{"formula": "chalcopyrite CuGaSe2", "sg": "I-42d", "case": "(110) surface, 4.0 Å film", "measured": "bulk CuGaSe2 (chalcopyrite, I-42d): band gap = 1.7 eV", "xc": "r2SCAN", "calculated band gap [eV]": 2.30}
{"formula": "Ti3InN2", "sg": "No. 194", "xc": "LDA", "DOS near E_F (about ±0.4 eV) [states/eV per atom]": 0.530}
{"formula": "Ga3Al2P4Sb", "sg": "R3m", "xc": "PBEsol", "remark": "without LO-TO splitting", "highest optical phonon frequency at Γ [cm⁻¹]": 436}
{"formula": "Co4Ni", "sg": "No. 71", "xc": "PBEsol", "V/N [Å³/atom]": 10.4}